crystal & space group & system & method & remark & result \\
\hline
beta-Si3N4 & - & O_i center, neutral, 1e20 defects/cm³ & PBEsol (partly with r²SCAN force constants) + T-matrix and Boltzmann transport & the same calculation in r2SCAN missed its lab check; this method makes the pure crystal's conductivity far too high & lattice thermal conductivity at 300 K (perpendicular to c) 81.1 W/(m K); lattice thermal conductivity at 300 K (along c) 163 W/(m K) \\
4H-SiC & P63mc & S on C's site, 4H polytype, hexagonal (h) C site, neutral, averaged over directions & r²SCAN + T-matrix and Boltzmann transport & this method missed its lab check & lattice thermal conductivity at 300 K (1e17 defects/cm³) 428 W/(m K); lattice thermal conductivity at 300 K (1e18 defects/cm³) 422 W/(m K); lattice thermal conductivity at 300 K (1e19 defects/cm³) 377 W/(m K); lattice thermal conductivity at 300 K (1e20 defects/cm³) 246 W/(m K); lattice thermal conductivity at 300 K (1e21 defects/cm³) 115 W/(m K) \\
MgO & - & C_O center, neutral, 2 unpaired electrons & r²SCAN + T-matrix and Boltzmann transport & this method missed its lab check; leaves out scattering by the defect's spin or reorientation; the change in the bonds probably reaches beyond the atoms calculated & lattice thermal conductivity at 300 K (1e17 defects/cm³) 53.8 W/(m K); lattice thermal conductivity at 300 K (1e18 defects/cm³) 53.7 W/(m K); lattice thermal conductivity at 300 K (1e19 defects/cm³) 52.6 W/(m K); lattice thermal conductivity at 300 K (1e20 defects/cm³) 44.9 W/(m K); lattice thermal conductivity at 300 K (1e21 defects/cm³) 24.6 W/(m K) \\
alpha-BeO & - & H_i center, charge -1, no free-carrier scattering, averaged over directions & HSE06 (partly with r²SCAN force constants) + T-matrix and Boltzmann transport & the same calculation in r2SCAN missed its lab check on dopants that give free carriers; the defect's scattering is probably a little low & lattice thermal conductivity at 300 K (1e17 defects/cm³) 382 W/(m K); lattice thermal conductivity at 300 K (1e18 defects/cm³) 378 W/(m K); lattice thermal conductivity at 300 K (1e19 defects/cm³) 343 W/(m K); lattice thermal conductivity at 300 K (1e20 defects/cm³) 208 W/(m K); lattice thermal conductivity at 300 K (1e21 defects/cm³) 83.8 W/(m K) \\
AlN & - & Mg_Al center, charge -1, no free-carrier scattering, averaged over directions & HSE06 (partly with r²SCAN force constants) + T-matrix and Boltzmann transport & the same calculation in r2SCAN missed its lab check on dopants that give free carriers; the defect's scattering is probably a little low & lattice thermal conductivity at 300 K (1e17 defects/cm³) 340 W/(m K); lattice thermal conductivity at 300 K (1e18 defects/cm³) 339 W/(m K); lattice thermal conductivity at 300 K (1e19 defects/cm³) 331 W/(m K); lattice thermal conductivity at 300 K (1e20 defects/cm³) 275 W/(m K); lattice thermal conductivity at 300 K (1e21 defects/cm³) 147 W/(m K) \\
C & Fd-3m & In_C center, charge +1, 2 unpaired electrons, no free-carrier scattering & r²SCAN + T-matrix and Boltzmann transport & this method missed its lab check on dopants that give free carriers; leaves out scattering by the defect's spin or reorientation; rough, as its spin state depends on the k-points & lattice thermal conductivity at 300 K (1e17 defects/cm³) 2300 W/(m K); lattice thermal conductivity at 300 K (1e18 defects/cm³) 2050 W/(m K); lattice thermal conductivity at 300 K (1e19 defects/cm³) 1210 W/(m K); lattice thermal conductivity at 300 K (1e20 defects/cm³) 355 W/(m K) \\
GaAs & - & Fe_i center, neutral, 2 unpaired electrons & HSE06 (partly with r²SCAN force constants) + T-matrix and Boltzmann transport & the same calculation in r2SCAN missed its lab check; leaves out scattering by the defect's spin or reorientation & lattice thermal conductivity at 300 K (1e17 defects/cm³) 46.2 W/(m K); lattice thermal conductivity at 300 K (1e18 defects/cm³) 45.9 W/(m K); lattice thermal conductivity at 300 K (1e19 defects/cm³) 43.5 W/(m K); lattice thermal conductivity at 300 K (1e20 defects/cm³) 31.4 W/(m K); lattice thermal conductivity at 300 K (1e21 defects/cm³) 14.1 W/(m K) \\
beta-Ga2O3 & C2/m & Sb on Ga's site, octahedral Ga site, neutral, averaged over directions & HSE06 (partly with r²SCAN force constants) + T-matrix and Boltzmann transport & the same calculation in r2SCAN missed its lab check & lattice thermal conductivity at 300 K (1e17 defects/cm³) 16.2 W/(m K); lattice thermal conductivity at 300 K (1e18 defects/cm³) 16.2 W/(m K); lattice thermal conductivity at 300 K (1e19 defects/cm³) 15.5 W/(m K); lattice thermal conductivity at 300 K (1e20 defects/cm³) 12.5 W/(m K); lattice thermal conductivity at 300 K (1e21 defects/cm³) 6.83 W/(m K) \\
zinc-blende Ge0.5Si0.5 & - & Se_Ge center, ordered model, charge +2, no free-carrier scattering, 1e20 defects/cm³ & r²SCAN + T-matrix and Boltzmann transport & this method missed its lab check on dopants that give free carriers; the real, disordered material conducts heat much less well & lattice thermal conductivity at 300 K (free paths limited by boundaries to 20 nm) 9.29 W/(m K); lattice thermal conductivity at 300 K (free paths limited by boundaries to 100 nm) 23.8 W/(m K); lattice thermal conductivity at 300 K (free paths limited by boundaries to 1000 nm) 54.0 W/(m K) \\
ZnInGaO4 & R3m & Y on Zn's site, ordered model, charge +1, no free-carrier scattering, 1e20 defects/cm³, averaged over directions & HSE06 (partly with r²SCAN force constants) + T-matrix and Boltzmann transport & the same calculation in r2SCAN missed its lab check on dopants that give free carriers; the defect's scattering is probably a little low; the real, disordered material conducts heat much less well & lattice thermal conductivity at 300 K (free paths limited by boundaries to 20 nm) 5.33 W/(m K); lattice thermal conductivity at 300 K (free paths limited by boundaries to 100 nm) 9.04 W/(m K); lattice thermal conductivity at 300 K (free paths limited by boundaries to 1000 nm) 14.8 W/(m K) \\
AlSb & - & O_Sb center, charge -1, O relaxed off the site, no free-carrier scattering, 1e20 defects/cm³ & PBEsol (partly with r²SCAN force constants) + T-matrix and Boltzmann transport & the same calculation in r2SCAN missed its lab check on dopants that give free carriers; the defect's scattering is probably a little low & lattice thermal conductivity at 300 K (free paths limited by boundaries to 20 nm) 2.92 W/(m K); lattice thermal conductivity at 300 K (free paths limited by boundaries to 100 nm) 4.74 W/(m K); lattice thermal conductivity at 300 K (free paths limited by boundaries to 1000 nm) 7.07 W/(m K) \\
alpha-Al2O3 & R-3c & H_O center, charge -1, H relaxed off the site, like an interstitial beside a vacancy, no free-carrier scattering, 1e20 defects/cm³ & r²SCAN + T-matrix and Boltzmann transport & this method missed its lab check on dopants that give free carriers; the defect's scattering is probably a little low & lattice thermal conductivity at 300 K (perpendicular to c) 29.8 W/(m K); lattice thermal conductivity at 300 K (along c) 30.3 W/(m K) \\
Si & - & K_i center, charge +1, no free-carrier scattering, 1e20 defects/cm³ & PBEsol (partly with r²SCAN force constants) + T-matrix and Boltzmann transport & the same calculation in r2SCAN missed its lab check on dopants that give free carriers & lattice thermal conductivity at 300 K (free paths limited by boundaries to 20 nm) 10.5 W/(m K); lattice thermal conductivity at 300 K (free paths limited by boundaries to 100 nm) 19.2 W/(m K); lattice thermal conductivity at 300 K (free paths limited by boundaries to 1000 nm) 34.8 W/(m K) \\
zinc-blende InP & F-43m & interstitial H, charge +1, no free-carrier scattering & r²SCAN + T-matrix and Boltzmann transport & this method missed its lab check on dopants that give free carriers; the defect's scattering is probably a little low; rough, as an atom is too loosely held to be harmonic & lattice thermal conductivity at 300 K (1e17 defects/cm³) 63.4 W/(m K); lattice thermal conductivity at 300 K (1e18 defects/cm³) 58.2 W/(m K); lattice thermal conductivity at 300 K (1e19 defects/cm³) 41.4 W/(m K); lattice thermal conductivity at 300 K (1e20 defects/cm³) 21.4 W/(m K); lattice thermal conductivity at 300 K (1e21 defects/cm³) 8.04 W/(m K) \\
Ge & - & Mg_Ge center, charge -2, no free-carrier scattering, 1e20 defects/cm³ & HSE06 (partly with r²SCAN force constants) + T-matrix and Boltzmann transport & the same calculation in r2SCAN missed its lab check on dopants that give free carriers & lattice thermal conductivity at 300 K (free paths limited by boundaries to 20 nm) 6.88 W/(m K); lattice thermal conductivity at 300 K (free paths limited by boundaries to 100 nm) 13.0 W/(m K); lattice thermal conductivity at 300 K (free paths limited by boundaries to 1000 nm) 21.3 W/(m K) \\
BN & F-43m & La on B's site, neutral, 1e20 defects/cm³ & PBEsol (partly with r²SCAN force constants) + T-matrix and Boltzmann transport & the same calculation in r2SCAN missed its lab check; from a small supercell, whose images affect the defect strongly & lattice thermal conductivity at 300 K (with only the defect's mass change) 330 W/(m K); lattice thermal conductivity at 300 K (with only the defect's force-constant change) 339 W/(m K) \\